Calculated properties

Formula; Symmetry; System; Method; Result
Ti4AuC2Sb (11-20) surface; No. 187; 7.8 Å thick film; HSE06; vacuum work function 3.92 eV
Pd2In3; P-3m1; Y substituting for Pd, 16.7% Y; r2SCAN; density of states within about 0.4 eV of the Fermi energy 0.380 states/eV per atom